{"compound": "clean Ru(0001) surface", "system": "reaction Ta(NtBu)(NMe2)3 → Ta(NtBu)(NMe2)2* + NMe2* (Ta(NtBu)(NMe2)3 = (tert-butylimido)tris(dimethylamido)tantalum) at a full inhibitor layer of butanethiol (bound by BuSH → C4H9S* + ½ H2; 5.7 per nm²), surface cell area 1.57 nm²", "method": "rev-vdW-DF2//r2SCAN+rVV10", "remark": "not checked against measurements; a surface atom is drawn up, over an unknown barrier; from a constrained structure, not a true saddle", "saddle-point energy relative to the isolated reactants [eV]": 6.94, "activation barrier from the adsorbed state [eV]": 7.59, "shift of the transition-state energy by the inhibitor, inhibited less uninhibited surface, each at its best site [eV]": 9.85}
{"compound": "clean W(110) surface", "system": "SiH3(NSi2H6) adsorbed on a full inhibitor layer of aniline (bound by aniline → C6H6N* + ½ H2; 2.7 per nm²), 1.48 nm² supercell, gas pressure 10 Pa", "method": "transition-state theory on rev-vdW-DF2//r2SCAN+rVV10", "remark": "not checked against measurements; it binds more strongly between the inhibitors; with estimated vibrations", "lg θeq for molecular adsorption at 250 °C, with no reactions considered": -7.0}
{"compound": "amorphous SiO2 with 4.1 OH per 100 Å² of surface", "system": "reaction O-H* + MoO2Cl2 → O-MoO2Cl* + HCl at a full inhibitor layer of octylphosphonic acid (bound by OctPO3H2 + OH* → PC8H18O3* + H2O; 4.1 per nm²), less one molecule per cell,, surface cell area 1.45 nm²", "method": "rev-vdW-DF2//r2SCAN+rVV10", "remark": "not checked against measurements; one patch of a glass that a learned potential made; the reference layer relaxed to a lower form; the slab has a lower form; the top may be a constrained point on the way into the layer", "saddle-point energy relative to the isolated reactants [eV]": -0.13}
{"compound": "a-HfO2 with 6.7 F/nm²", "system": "reaction [C4H9S]* + Ru(tmm)(CO)3 → [C4H9S]Ru(tmm)(CO)2* + CO (Ru(tmm)(CO)3 = tricarbonyl(trimethylenemethane)ruthenium) at a full inhibitor layer of butanethiol (bound by BuSH + F* → C4H9S* + HF; 4.2 per nm²), 1.19 nm² supercell, gas pressure 10 Pa", "method": "transition-state theory on ωB97M-V//r2SCAN+rVV10", "remark": "not checked against measurements; an unconfirmed saddle; one patch of a glass that a learned potential made; the slab has a lower form; with estimated vibrations", "log10 of the net turnover frequency in s⁻¹ at 150 °C, neglecting competing reactions": -18.1, "log10 of the net turnover frequency in s⁻¹ at 250 °C, neglecting competing reactions": -14.8, "log10 of the net turnover frequency in s⁻¹ at 350 °C, neglecting competing reactions": -12.6}
{"compound": "bare (100) face of TiN", "system": "H2 adsorbed on a full inhibitor layer of CF3COOH (bound by CF3COOH → C2O2F3* + ½ H2; 5.6 per nm²), surface cell area 1.78 nm²", "method": "transition-state theory on r2SCAN+rVV10", "remark": "this method missed its lab check on layers' densities and losses", "log10 of the frequency factor for molecular desorption in s⁻¹ at 250 °C": 11.1, "log10 of the rate constant for non-dissociative desorption in s⁻¹ at 150 °C": 11.8, "log10 of the rate constant for non-dissociative desorption in s⁻¹ at 250 °C": 11.7, "log10 of the rate constant for non-dissociative desorption in s⁻¹ at 350 °C": 11.6, "log10 of the rate constant for non-dissociative desorption in s⁻¹ at 450 °C": 11.5}
{"compound": "clean Cu(111) surface", "system": "bis(cyclopentadienyl)dimethylhafnium adsorbed on a full inhibitor layer of acetic acid (bound by AcOH → C2H3O2* + ½ H2; 6.7 per nm²), less one molecule per cell,, 1.48 nm² supercell, gas pressure 10 Pa", "method": "transition-state theory on rev-vdW-DF2//r2SCAN+rVV10", "remark": "not checked against measurements; with estimated vibrations", "lg θeq for molecular adsorption at 250 °C, with no reactions considered": -10.2}
{"compound": "amorphous Si3N4 with 4.3 NH2 and 4.3 NH per nm²", "system": "reaction [C6H12BO2]* + Ru(tmm)(CO)3 → [C6H12BO2]Ru(tmm)(CO)2* + CO (Ru(tmm)(CO)3 = tricarbonyl(trimethylenemethane)ruthenium) at a full inhibitor layer of pinacolborane (bound by HBpin + H* → BC6H12O2* + H2; 1.7 per nm²), less one molecule per cell,, 1.16 nm² cell", "method": "rev-vdW-DF2//r2SCAN+rVV10", "remark": "not checked against measurements; its edge-sharing tetrahedra may be unusually reactive; one patch of a glass that a learned potential made; the slab has a lower form", "saddle-point energy relative to the isolated reactants [eV]": 1.41, "activation barrier from the adsorbed state [eV]": 2.07, "reaction energy before product desorption, relative to the separated reactants [eV]": 1.13, "reaction energy from the separated reactants to the separated products [eV]": 1.27}